Relaxed structures from a DFT study of interstitial O near the interface of orthorhombic Hf0.5Zr0.5O2(100) on amorphous SiO2

They can include metastable forms and reference structures, such as a clean host or a free molecule. Learned potentials proposed many of the starting structures, and made any amorphous part.

A periodic cell (Hf25O175Si37Zr25), relaxed in HSE06:
262
Lattice="11.3069 0 0 0.0483 11.343 0 0 0 25.8547" pbc="T T T"
O 9.684 7.978 0.015
O 11.199 10.246 0.052
O 6.738 1.063 0.168
O 2.875 5.996 0.158
O 4.946 7.646 0.236
O 9.308 1.885 0.28
O 0.342 6.778 0.315
O 7.262 8.843 0.254
O 4.9 4.14 0.398
O 2.448 10.921 0.374
Zr 9.109 4.121 0.95
Zr 2.404 1.828 0.953
Hf 1.089 4.97 0.951
Hf 3.554 9.294 1.061
Zr 11.288 8.586 1.204
Zr 4.64 5.838 1.3
Zr 6.827 10.689 1.276
Hf 10.454 0.597 1.433
Hf 5.906 2.784 1.355
Hf 8.221 7.395 1.401
O 8.783 10.745 1.746
O 4.235 1.62 1.779
O 10.902 3.713 1.841
O 6.581 6.209 1.871
O 1.852 8.462 1.889
O 0.922 1.089 2.45
O 7.677 3.329 2.422
O 2.006 3.406 2.438
O 5.311 10.09 2.399
O 8.878 5.612 2.589
O 9.897 7.929 2.562
O 6.469 1.023 2.736
O 3.188 5.589 2.652
O 4.145 7.918 2.661
O 11.018 10.229 2.692
O 0.696 6.157 2.932
O 5.282 4.057 2.991
O 7.481 8.696 2.955
O 3.009 10.75 3.022
O 9.784 1.633 3.093
Zr 4.586 0.515 3.61
Zr 0.247 2.849 3.611
Zr 7.05 5.122 3.649
Zr 2.411 7.33 3.618
Zr 9.259 9.693 3.724
Hf 7.942 1.817 4.01
Hf 3.416 4.085 4.012
Hf 10.299 6.303 4.019
Hf 5.644 8.593 3.957
Hf 1.252 10.88 3.978
O 3.509 2.002 4.457
O 10.344 4.25 4.519
O 5.834 6.542 4.476
O 1.254 8.801 4.507
O 8.106 11.11 4.526
O 0.506 1.284 5.01
O 7.292 3.563 5.042
O 5.064 10.346 5.015
O 2.752 5.824 5.118
O 9.568 8.096 5.054
O 1.677 3.557 5.229
O 8.474 5.825 5.226
O 6.186 1.296 5.319
O 3.949 8.085 5.262
O 10.716 10.376 5.277
O 9.175 2.04 5.735
O 4.683 4.28 5.7
O 0.189 6.543 5.711
O 6.97 8.828 5.658
O 2.481 11.103 5.7
Zr 2.296 1.806 6.276
Zr 9.112 4.086 6.292
Zr 4.573 6.355 6.282
Zr 0.068 8.633 6.276
Zr 6.848 10.887 6.27
Hf 10.359 0.641 6.599
Hf 5.839 2.891 6.632
Hf 8.116 7.432 6.597
Hf 3.641 9.688 6.602
Hf 1.363 5.147 6.66
O 6.423 6.248 7.12
O 1.913 8.593 7.137
O 4.118 1.771 7.18
O 10.943 4.011 7.171
O 8.662 10.875 7.183
O 0.813 1.149 7.564
O 9.885 7.97 7.639
O 5.392 10.246 7.636
O 7.611 3.439 7.685
O 3.147 5.675 7.689
O 11.012 10.239 7.843
O 6.493 1.162 7.929
O 1.983 3.416 7.945
O 8.764 5.698 7.857
O 4.259 7.991 7.856
O 0.758 6.301 8.333
O 7.519 8.601 8.306
O 9.769 1.799 8.387
O 5.257 3.965 8.412
O 3.061 10.85 8.359
Zr 4.726 0.655 8.945
Zr 6.942 5.222 8.922
Zr 2.498 7.449 8.88
Zr 9.21 9.768 8.895
Zr 0.179 2.914 8.954
Hf 1.217 10.842 9.143
Hf 7.891 1.912 9.243
Hf 10.209 6.444 9.189
Hf 5.696 8.718 9.268
Hf 3.436 4.053 9.354
O 5.713 6.625 9.675
O 1.202 8.788 9.651
O 10.349 4.421 9.843
O 0.744 1.262 10.045
O 3.569 1.997 10.001
O 8.248 11.29 9.954
O 9.606 8.194 10.235
O 5.157 10.485 10.226
O 2.75 5.846 10.252
O 7.408 3.666 10.395
O 8.409 6 10.425
O 10.71 10.44 10.409
O 3.892 8.221 10.53
O 6.202 1.474 10.583
O 1.64 3.574 10.636
O 9.455 2.182 10.825
O 6.994 8.957 10.907
O 4.727 4.343 11.028
O 0.027 6.593 11.009
O 2.258 10.851 11.117
Zr 4.473 6.437 11.438
Zr 0.146 8.684 11.443
Zr 2.195 1.565 11.503
Zr 9.064 4.322 11.535
Zr 6.721 10.969 11.636
Hf 9.961 0.338 11.837
Hf 1.252 5.295 11.845
Hf 8.231 7.612 11.838
O 8.833 2.219 12.147
Hf 5.936 3.059 12.106
O 6.388 6.449 12.167
O 1.826 8.251 12.287
Hf 3.346 9.533 12.33
O 10.899 4.017 12.497
O 0.291 1.486 12.585
O 8.436 10.857 12.572
O 3.035 5.827 12.826
O 9.919 8.187 12.883
O 3.468 0.956 12.96
O 8.776 5.846 13.009
O 11.005 10.329 13.023
O 6.101 1.261 13.102
O 5.176 10.397 13.073
O 4.604 7.801 13.162
O 1.895 3.27 13.27
O 7.324 3.945 13.279
Si 0.282 2.873 13.395
O 4.515 3.378 13.534
O 7.291 8.361 13.513
Si 6.097 7.331 13.565
Si 4.807 0.512 13.767
O 0.832 5.855 13.772
Si 10.35 9.239 14.055
Si 7.766 5.253 14.169
O 2.697 9.856 14.195
Si 2.308 6.122 14.32
Si 3.168 3.493 14.371
O 6.47 6.155 14.648
O 11.033 2.66 14.847
O 0.316 8.676 14.852
O 2.923 4.877 15.158
O 2.561 7.433 15.207
Si 1.885 8.912 15.202
O 9.217 9.573 15.155
O 4.786 0.679 15.392
O 2.874 2.344 15.475
O 8.642 5.041 15.507
O 0.362 0.283 15.986
Si 11.061 1.759 16.186
Si 4.118 1.823 16.36
O 5.069 3.142 16.537
O 9.526 7.355 16.509
O 9.509 1.569 16.586
Si 9.222 8.942 16.661
O 1.789 9.543 16.712
Si 9.391 5.769 16.753
O 10.78 4.989 17.045
Si 0.557 10.492 17.159
O 0.541 2.63 17.294
O 7.498 3.049 17.335
O 10.46 9.689 17.41
O 7.796 9.153 17.45
Si 6.041 3.564 17.757
O 3.688 1.38 17.865
Si 8.703 2.141 17.858
Si 11.075 3.795 18.112
O 8.634 5.552 18.147
O 6.098 5.138 18.157
O 0.859 11.332 18.512
O 8.103 0.902 18.684
O 9.74 3.063 18.702
Si 7.077 8.906 18.911
Si 7.327 5.796 19.024
O 5.556 2.731 19.051
O 5.464 9.05 19.194
Si 4.248 1.832 19.338
O 0.647 4.316 19.332
O 7.304 7.369 19.299
O 1.27 6.877 19.685
O 7.788 9.941 19.929
Si 8.454 0.039 19.997
O 0.573 9.353 20.049
Si 0.32 10.927 19.982
O 4.694 0.519 20.14
O 10.073 11.207 20.126
O 3.288 2.646 20.376
O 7.449 5.055 20.445
Si 1.151 5.415 20.369
O 3.086 8.685 20.412
Si 1.547 8.209 20.564
Si 4.688 8.775 20.614
O 2.62 5.072 20.908
O 0.995 0.404 21.149
O 5.065 4.338 21.229
O 7.988 0.879 21.269
Si 3.552 3.883 21.424
O 5.204 7.434 21.363
Si 4.678 0.15 21.719
Si 6.567 4.599 21.714
O 0.183 5.507 21.669
O 5.042 9.923 21.703
O 1.052 7.93 22.084
O 7.209 3.239 22.274
O 3.26 0.421 22.383
Si 7.236 1.645 22.436
O 5.749 1.031 22.544
Si 1.686 0.629 22.574
Si 0.448 6.614 22.83
O 6.489 5.751 22.851
Si 5.467 7.009 22.905
O 3.333 3.646 23.017
O 1.369 2.103 23.164
O 4.09 6.676 23.661
O 10.399 6.761 23.688
O 1.231 10.895 23.684
O 8.084 1.385 23.793
O 6.175 8.205 23.759
O 1.616 6.219 23.856
Si 2.48 2.833 24.134
Si 2.828 6.94 24.671
O 3.29 1.73 24.972
O 2.669 8.466 25.171
Si 7.929 1.899 25.29
Si 10.19 6.439 25.279
Si 5.88 8.671 25.259
Si 1.139 11.083 25.27
O 1.852 3.569 25.492
O 10.679 4.797 25.534
O 7.442 3.4 25.645
O 5.211 10.096 25.639
O 0.583 1.205 25.785
O 8.642 5.894 25.83

A periodic cell (Hf25O175Si37Zr25, charge -1, net moment 1 μB), relaxed in HSE06:
262
Lattice="11.3069 0 0 0.0483 11.343 0 0 0 25.8547" pbc="T T T"
O 9.678 7.978 0.032
O 11.2 10.239 0.05
O 6.733 1.05 0.156
O 2.878 5.997 0.169
O 4.946 7.635 0.242
O 9.303 1.859 0.254
O 0.337 6.775 0.331
O 7.256 8.839 0.26
O 4.9 4.134 0.394
O 2.445 10.922 0.387
Zr 9.102 4.113 0.946
Zr 2.4 1.825 0.962
Hf 1.087 4.966 0.963
Hf 3.55 9.302 1.097
Zr 11.283 8.586 1.218
Zr 4.638 5.828 1.311
Zr 6.824 10.687 1.287
Hf 10.445 0.589 1.437
Hf 5.9 2.772 1.351
Hf 8.214 7.389 1.412
O 8.779 10.734 1.744
O 4.229 1.609 1.783
O 10.895 3.694 1.833
O 6.58 6.194 1.87
O 1.846 8.449 1.894
O 7.672 3.314 2.415
O 1.995 3.396 2.428
O 5.309 10.076 2.412
O 0.916 1.079 2.464
O 8.874 5.598 2.579
O 9.893 7.918 2.573
O 6.461 1.012 2.726
O 3.18 5.572 2.653
O 4.138 7.904 2.668
O 11.011 10.222 2.691
O 0.687 6.133 2.933
O 5.275 4.04 2.984
O 7.474 8.676 2.961
O 3.002 10.726 3.024
O 9.774 1.619 3.089
Zr 4.586 0.501 3.625
Zr 0.236 2.836 3.616
Zr 2.406 7.313 3.628
Zr 7.044 5.106 3.652
Zr 9.254 9.679 3.74
Hf 7.933 1.797 4.016
Hf 3.408 4.065 4.013
Hf 10.287 6.288 4.023
Hf 5.638 8.578 3.975
Hf 1.243 10.867 3.99
O 3.48 1.978 4.447
O 10.324 4.228 4.51
O 5.817 6.519 4.464
O 1.245 8.785 4.501
O 8.082 11.089 4.518
O 0.491 1.274 5.04
O 7.278 3.544 5.044
O 5.044 10.329 5.023
O 2.737 5.802 5.113
O 9.554 8.081 5.062
O 1.656 3.542 5.203
O 8.46 5.807 5.213
O 6.167 1.276 5.299
O 3.938 8.06 5.263
O 10.706 10.359 5.266
O 9.156 2.006 5.727
O 4.668 4.25 5.69
O 0.169 6.522 5.705
O 6.953 8.805 5.661
O 2.451 11.079 5.71
Zr 2.27 1.798 6.285
Zr 9.091 4.064 6.294
Zr 4.552 6.329 6.288
Zr 0.065 8.621 6.283
Zr 6.827 10.874 6.288
Hf 10.349 0.618 6.626
Hf 5.834 2.862 6.639
Hf 8.108 7.413 6.604
Hf 3.608 9.658 6.62
Hf 1.343 5.124 6.653
O 4.108 1.73 7.138
O 6.407 6.228 7.099
O 1.901 8.52 7.121
O 10.918 3.974 7.157
O 8.666 10.801 7.161
O 0.814 1.135 7.641
O 9.887 7.951 7.65
O 5.373 10.207 7.628
O 7.606 3.415 7.701
O 3.123 5.644 7.676
O 8.755 5.679 7.833
O 11.049 10.216 7.827
O 6.476 1.136 7.911
O 1.962 3.39 7.878
O 4.23 7.953 7.864
O 9.731 1.72 8.348
O 0.736 6.258 8.33
O 7.504 8.536 8.313
O 5.231 3.949 8.382
O 3.025 10.804 8.356
Zr 4.682 0.647 8.919
Zr 0.154 2.87 8.945
Zr 6.923 5.202 8.907
Zr 2.47 7.412 8.909
Zr 9.248 9.709 8.876
Hf 10.206 6.382 9.211
Hf 1.203 10.859 9.235
Hf 7.895 1.912 9.299
Hf 3.4 4.048 9.313
Hf 5.68 8.658 9.259
O 5.667 6.569 9.663
O 1.213 8.789 9.668
O 10.276 4.346 9.797
O 8.069 11.169 9.845
O 3.471 1.984 9.87
O 0.528 1.239 10.218
O 2.734 5.809 10.24
O 9.566 8.135 10.232
O 5.095 10.439 10.196
O 7.27 3.674 10.394
O 8.388 5.943 10.4
O 10.683 10.388 10.357
O 1.54 3.561 10.494
O 6.098 1.435 10.557
O 3.853 8.178 10.553
O 9.182 2.167 10.891
O 6.889 8.875 10.927
O 4.625 4.263 11.047
O 11.322 6.517 11.02
O 2.301 10.925 11.156
Zr 0.066 8.658 11.437
Zr 9.013 4.234 11.479
Zr 4.432 6.388 11.453
Zr 6.575 10.935 11.548
Zr 2.23 1.749 11.581
Hf 10.229 0.603 11.754
Hf 8.206 7.561 11.828
Hf 1.203 5.145 11.951
O 8.535 10.838 11.979
Hf 5.899 3.032 12.122
O 6.368 6.381 12.154
O 1.735 8.333 12.327
Hf 3.295 9.518 12.301
O 10.813 3.898 12.535
O 0.569 1.497 12.722
O 2.931 5.974 12.797
O 3.713 1.212 12.85
O 9.876 8.188 12.896
O 2.239 3.442 12.955
O 8.788 5.826 12.961
O 10.921 10.355 12.968
O 6.268 1.196 13.091
O 5.121 10.423 13.055
O 7.466 3.851 13.178
O 4.616 7.762 13.185
O 9.568 1.719 13.397
Si 10.905 2.57 13.502
O 7.278 8.315 13.509
Si 6.1 7.258 13.561
Si 4.9 0.565 13.746
O 4.762 3.531 13.672
O 0.768 5.842 13.82
Si 10.325 9.285 14.026
Si 7.827 5.181 14.118
Si 3.249 3.584 14.238
O 2.697 9.915 14.187
Si 2.25 6.164 14.325
O 6.521 6.06 14.613
O 0.289 8.771 14.853
O 0.125 2.844 14.973
O 2.967 4.939 15.092
O 9.176 9.605 15.122
O 2.5 7.483 15.204
Si 1.867 8.977 15.186
O 4.834 0.737 15.365
O 2.944 2.422 15.351
O 8.72 5.013 15.461
O 0.418 0.362 16.033
Si 11.219 1.877 16.238
Si 4.137 1.91 16.291
O 5.112 3.196 16.533
O 9.543 7.372 16.461
O 9.631 1.759 16.56
Si 9.22 8.959 16.62
Si 9.422 5.781 16.715
O 1.781 9.58 16.713
O 10.806 5.019 17.082
Si 0.551 10.531 17.159
O 0.639 2.668 17.447
O 7.535 3.094 17.359
O 7.794 9.148 17.422
O 10.443 9.729 17.377
O 3.673 1.466 17.799
Si 8.778 2.215 17.84
Si 6.067 3.589 17.763
O 8.622 5.6 18.094
Si 11.112 3.846 18.171
O 6.1 5.161 18.183
O 0.836 11.334 18.541
O 8.215 0.917 18.609
O 9.763 3.131 18.754
Si 7.082 8.93 18.886
O 5.572 2.731 19.042
Si 7.345 5.831 19.012
O 5.466 9.062 19.174
Si 4.227 1.872 19.285
O 7.322 7.402 19.312
O 0.668 4.387 19.391
O 1.331 6.927 19.729
O 7.775 9.998 19.883
Si 8.465 0.084 19.96
Si 0.31 10.943 20.011
O 4.616 0.534 20.082
O 0.558 9.37 20.095
O 10.066 11.211 20.198
O 3.298 2.699 20.35
O 7.483 5.094 20.438
Si 1.189 5.472 20.418
O 3.098 8.777 20.444
Si 1.573 8.262 20.608
Si 4.707 8.826 20.608
O 2.649 5.114 20.969
O 0.999 0.431 21.162
O 7.952 0.957 21.195
O 5.096 4.357 21.226
Si 3.582 3.902 21.43
O 5.192 7.479 21.367
Si 4.67 0.198 21.669
Si 6.596 4.644 21.705
O 0.196 5.567 21.695
O 5.107 9.985 21.67
O 1.09 7.974 22.132
O 7.251 3.298 22.285
O 3.266 0.417 22.379
Si 7.229 1.698 22.397
O 5.723 1.129 22.463
Si 1.696 0.643 22.584
O 6.502 5.801 22.836
Si 0.464 6.659 22.863
Si 5.462 7.042 22.904
O 3.372 3.634 23.021
O 1.387 2.117 23.173
O 4.093 6.684 23.664
O 10.408 6.795 23.709
O 1.239 10.907 23.692
O 8.049 1.382 23.762
O 6.158 8.24 23.763
O 1.623 6.233 23.882
Si 2.505 2.838 24.143
Si 2.841 6.951 24.691
O 3.301 1.728 24.981
O 2.678 8.476 25.186
Si 7.919 1.886 25.27
Si 10.189 6.442 25.293
Si 5.87 8.673 25.275
Si 1.14 11.082 25.279
O 1.864 3.573 25.494
O 10.678 4.798 25.535
O 7.442 3.388 25.634
O 5.201 10.095 25.662
O 0.582 1.204 25.793
O 8.64 5.891 25.827

A periodic cell (Hf25O175Si37Zr25, charge -1, net moment 1 μB), relaxed in HSE06:
262
Lattice="11.3069 0 0 0.0483 11.343 0 0 0 25.8547" pbc="T T T"
O 9.687 7.964 0.016
O 11.206 10.225 0.038
O 6.739 1.053 0.165
O 2.878 5.986 0.157
O 4.946 7.636 0.243
O 9.312 1.877 0.274
O 0.351 6.769 0.308
O 7.263 8.831 0.256
O 4.901 4.135 0.393
O 2.452 10.912 0.371
Zr 2.399 1.817 0.96
Zr 9.111 4.112 0.958
Hf 1.094 4.968 0.974
Hf 3.557 9.295 1.089
Zr 11.295 8.573 1.205
Zr 4.639 5.828 1.312
Zr 6.83 10.681 1.282
Hf 10.456 0.583 1.429
Hf 5.899 2.777 1.356
Hf 8.222 7.382 1.406
O 8.785 10.731 1.735
O 4.231 1.611 1.775
O 10.905 3.704 1.84
O 6.583 6.196 1.869
O 1.857 8.446 1.889
O 0.927 1.071 2.437
O 7.674 3.316 2.419
O 2.001 3.388 2.446
O 5.317 10.067 2.401
O 3.177 5.565 2.648
O 8.879 5.599 2.588
O 9.902 7.915 2.56
O 6.459 1.007 2.728
O 4.146 7.896 2.67
O 11.022 10.215 2.678
O 0.694 6.143 2.923
O 5.278 4.05 2.985
O 7.485 8.677 2.954
O 3.017 10.726 2.997
O 9.784 1.623 3.069
Zr 4.588 0.503 3.618
Zr 0.244 2.834 3.615
Zr 2.416 7.308 3.633
Zr 7.051 5.112 3.659
Zr 9.266 9.674 3.726
Hf 7.938 1.808 4.005
Hf 3.416 4.069 4.027
Hf 10.301 6.289 4.029
Hf 5.651 8.576 3.969
Hf 1.262 10.859 3.97
O 3.512 1.99 4.451
O 10.355 4.243 4.515
O 5.834 6.525 4.474
O 1.267 8.783 4.499
O 8.112 11.099 4.51
O 0.512 1.26 4.984
O 7.285 3.554 5.042
O 5.069 10.334 5.012
O 2.751 5.806 5.122
O 9.567 8.078 5.054
O 1.676 3.537 5.242
O 8.477 5.81 5.227
O 10.728 10.34 5.244
O 6.188 1.288 5.313
O 3.955 8.068 5.268
O 9.189 2.038 5.67
O 4.686 4.266 5.701
O 0.198 6.528 5.705
O 6.971 8.813 5.654
O 2.499 11.092 5.677
Zr 2.294 1.794 6.298
Zr 9.108 4.071 6.297
Zr 4.569 6.339 6.301
Zr 0.075 8.612 6.28
Zr 6.851 10.883 6.275
Hf 10.36 0.621 6.55
Hf 8.117 7.425 6.612
Hf 3.651 9.682 6.61
Hf 5.847 2.884 6.654
Hf 1.355 5.12 6.694
O 6.422 6.244 7.122
O 1.919 8.602 7.134
O 4.125 1.769 7.182
O 10.923 4.011 7.186
O 8.669 10.834 7.152
O 0.807 1.111 7.524
O 9.887 7.972 7.641
O 5.408 10.235 7.634
O 7.62 3.442 7.694
O 3.141 5.662 7.692
O 11.022 10.222 7.812
O 6.521 1.154 7.926
O 8.767 5.702 7.861
O 4.257 7.984 7.863
O 1.948 3.4 7.975
O 9.74 1.766 8.206
O 0.755 6.325 8.32
O 7.525 8.597 8.309
O 3.082 10.856 8.34
O 5.253 3.961 8.415
Zr 6.95 5.218 8.939
Zr 2.491 7.448 8.892
Zr 9.238 9.78 8.888
Zr 4.759 0.657 8.953
Zr 0.047 2.86 8.989
Hf 1.232 10.836 9.116
Hf 10.209 6.469 9.213
Hf 7.939 1.917 9.286
Hf 5.706 8.707 9.278
Hf 3.411 4.032 9.369
O 1.202 8.796 9.648
O 5.717 6.623 9.679
O 10.411 4.491 9.862
O 0.845 1.272 9.983
O 3.611 1.994 10.015
O 8.291 11.309 9.974
O 2.749 5.847 10.247
O 9.601 8.226 10.245
O 5.153 10.475 10.224
O 7.402 3.655 10.398
O 8.417 5.987 10.42
O 10.722 10.505 10.373
O 9.661 2.237 10.544
O 3.885 8.215 10.541
O 6.226 1.453 10.587
O 1.679 3.574 10.688
O 6.996 8.947 10.91
O 4.734 4.348 11.039
O 0.05 6.656 11.005
O 2.263 10.843 11.104
Zr 4.474 6.43 11.444
Zr 0.131 8.766 11.445
Zr 2.204 1.57 11.498
Zr 9.102 4.211 11.522
Zr 6.706 10.951 11.661
Hf 9.869 0.477 11.765
Hf 1.233 5.317 11.834
Hf 8.245 7.582 11.838
Hf 5.936 3.055 12.126
O 6.385 6.457 12.176
O 1.798 8.302 12.313
Hf 3.334 9.546 12.331
O 8.798 2.278 12.4
O 0.295 1.499 12.53
O 10.928 4.039 12.501
O 8.411 10.905 12.569
O 3.016 5.848 12.822
O 9.916 8.207 12.886
O 3.443 0.919 12.977
O 8.768 5.811 13.003
O 10.94 10.394 12.979
O 6.069 1.256 13.111
O 5.175 10.385 13.097
O 4.597 7.805 13.17
O 1.889 3.255 13.299
O 7.222 3.967 13.347
Si 0.279 2.862 13.374
O 4.486 3.36 13.537
O 7.297 8.38 13.496
Si 6.098 7.355 13.563
Si 4.787 0.501 13.779
O 0.816 5.872 13.772
Si 10.322 9.308 14.025
Si 7.749 5.268 14.172
O 2.713 9.874 14.217
Si 2.29 6.135 14.315
Si 3.15 3.499 14.381
O 6.481 6.207 14.67
O 11.021 2.642 14.824
O 0.293 8.763 14.84
O 9.193 9.604 15.15
O 2.916 4.894 15.155
O 2.519 7.446 15.21
Si 1.867 8.936 15.195
O 4.774 0.68 15.408
O 2.867 2.362 15.507
O 8.628 5.054 15.518
O 0.358 0.289 15.987
Si 11.056 1.764 16.17
Si 4.116 1.831 16.369
O 5.074 3.146 16.548
O 9.521 7.373 16.505
O 9.507 1.575 16.591
Si 9.21 8.959 16.644
Si 9.385 5.787 16.747
O 1.774 9.543 16.722
O 10.777 5.01 17.044
Si 0.543 10.496 17.155
O 0.535 2.645 17.276
O 7.503 3.062 17.35
O 7.783 9.159 17.446
O 10.439 9.705 17.412
Si 6.044 3.574 17.762
O 3.695 1.388 17.879
Si 8.71 2.152 17.862
Si 11.077 3.808 18.099
O 6.1 5.149 18.161
O 8.64 5.573 18.152
O 0.841 11.34 18.512
O 8.111 0.914 18.691
O 9.747 3.076 18.703
Si 7.071 8.913 18.907
Si 7.331 5.806 19.025
O 5.561 2.748 19.063
O 5.457 9.053 19.197
Si 4.258 1.841 19.346
O 0.657 4.324 19.32
O 7.3 7.379 19.308
O 1.277 6.881 19.687
O 7.778 9.95 19.926
Si 8.452 0.044 20
O 0.577 9.358 20.047
Si 0.316 10.931 19.983
O 4.713 0.529 20.145
O 10.068 11.199 20.144
O 3.295 2.647 20.388
O 7.449 5.062 20.446
Si 1.155 5.417 20.366
O 3.086 8.69 20.427
Si 1.546 8.213 20.569
Si 4.689 8.779 20.621
O 2.623 5.072 20.909
O 0.993 0.409 21.149
O 5.065 4.347 21.242
O 7.981 0.882 21.272
Si 3.552 3.886 21.436
O 5.205 7.439 21.369
Si 4.683 0.157 21.723
Si 6.57 4.606 21.717
O 0.186 5.507 21.664
O 5.047 9.929 21.706
O 1.038 7.932 22.084
O 7.212 3.244 22.272
O 3.259 0.425 22.373
Si 7.236 1.649 22.442
Si 1.686 0.632 22.574
O 5.748 1.038 22.555
Si 0.45 6.61 22.832
O 6.498 5.758 22.853
Si 5.468 7.011 22.912
O 3.329 3.648 23.026
O 1.368 2.105 23.163
O 4.093 6.669 23.663
O 10.4 6.746 23.689
O 1.238 10.891 23.678
O 8.087 1.387 23.793
O 1.625 6.221 23.848
O 6.171 8.209 23.764
Si 2.477 2.83 24.144
Si 2.831 6.938 24.678
O 3.286 1.72 24.968
O 2.674 8.463 25.173
Si 7.93 1.894 25.294
Si 10.194 6.427 25.284
Si 5.877 8.663 25.271
Si 1.144 11.07 25.266
O 1.852 3.562 25.502
O 10.683 4.789 25.541
O 7.442 3.394 25.645
O 5.212 10.09 25.647
O 0.582 1.191 25.774
O 8.644 5.881 25.828
